Al8Co8NaSr2 [P4/mmm, no. 123] by r2SCAN => E_form -0.33 eV/atom
AsClS2Zn4 [I-4, no. 82] by HSE06 => E_form -0.78 eV/atom
BiO4P [I4_1/amd, no. 141], (100) face by r2SCAN => valence band maximum below the vacuum level 7.61 eV
Ir8Si8Ta9 [F-43m, no. 216], non-spin-polarized by r2SCAN => E_form -0.68 eV/atom
BaRb7SbTe3 [Immm, no. 71] by r²SCAN+rVV10 => calculated Eg 1.06 eV
Cu2ThTi2O7 [Cmcm], (100) surface by r2SCAN => valence band maximum below the vacuum level 5.09 eV
Ir3Os3Re [P6_3/m, no. 176], (12-31) face by r2SCAN => E_vac − EF 5.33 eV
VSbO5 [P41212] by r2SCAN => D_calc 3.86 g cm⁻³, energy above the convex hull of competing phases -40 meV atom⁻¹, energy of cohesion 5.05 eV/atom
Al7N8Y [Pmc2_1, no. 26] by HSE06 => calculated fundamental gap including spin–orbit effects 4.41 eV
O5TiTl2 [C2/c, no. 15] by r²SCAN+rVV10 => shear modulus μ 44 GPa, Young's modulus 120 GPa
CuNi3Zn4 [P4/mmm, no. 123], (301) face, non-spin-polarized by r2SCAN => E_vac − EF 4.53 eV
BaMg4Te5 [P2_13, no. 198] by r²SCAN+rVV10 => atomic volume 34.8 Å³ per atom